DFT results

1. ordered Ga0.6Al0.4P0.2Sb0.8 [R3m], (11-20) facet, 6.4 Å thick: r2SCAN electron affinity 4.76 eV
2. WSe2 [P-6m2]: r2SCAN+rVV10 lattice constant a 3.302 Å, lattice constant c 26.50 Å
3. kusachiite (Bi2CuO4), Cl substituting for O, 1 in every 16 substituted: HSE06 (remark: not the ground state) calculated gap between filled and empty levels 0.539 eV, net spin moment of the cell 3 μB, largest spin moment on one atom 0.728 μB
4. CdAs4 [P21/c], Pb substituting for As (4-fold site), 1 in 24: PET-OMat-S (machine-learned potential) substitution energy 0.49 eV
5. YGa3Al2 [P-3m1]: r2SCAN volume 18.5 Å³ per atom
6. LaY2Cu2Al7 [C2/m], neutral vacancy on the Al sublattice (7-fold site), supercell size: 36 atoms: HSE06 density of states within about 0.4 eV of the Fermi level 0.359 states/eV per atom
7. SnGeSi4 [P3m1], neutral Si vacancy (site 7 of 8), 36-atom cell: r2SCAN+SOC density of states within about 0.4 eV of the Fermi level 0.134 states/eV per atom
8. ZrTiAg8 [C2/m]: vdW-DF3-opt2 volume 17.4 Å³ per atom
9. ordered In0.4Al0.6P [C2], Ge substituting for In, 1 in every 6 substituted: HSE06 (remark: doubtful: it includes the strain energy of another functional's geometry) substitution energy 1.68 eV
10. NiTa2O6 [P42/mnm], Ag substituting for Ni, 1 in every 4 substituted: LDA (remark: doubtful: the moment doesn't fit the electron count, so bands are partly filled on this k-mesh) net spin moment of the cell 5.667 μB, largest spin moment on one atom 1.568 μB
11. Ti3Pt [Pm-3n], Ge substituting for Ti, 1 in 24: HSE06 substitution energy -0.33 eV
12. HfPtNiIn, (110)-oriented film, ~9 Å thick: optB88-vdW density of states within about 0.2 eV of the Fermi level 0.661 states/eV per atom
13. Ba2Pt6GaAs [R-3m], (11-20) facet, 6.7 Å thick: BEEF-vdW work function 4.51 eV
14. CsFeF4 [P4/nmm], neutral vacancy on the Cs sublattice (site 1 of 2), supercell size: 24 atoms: HSEsol (remark: not the ground state) calculated widest gap near the Fermi level 2.577 eV, calculated gap between filled and empty levels 0.000 eV, net spin moment of the cell 19 μB, largest spin moment on one atom 4.230 μB
15. Ti3CuPt2 [P4/mmm]: vdW-DF3-opt1 density of states within about 0.4 eV of the Fermi level 1.109 states/eV per atom
16. RhSbS3 [P21/m]: LDA calculated band gap 0.00 eV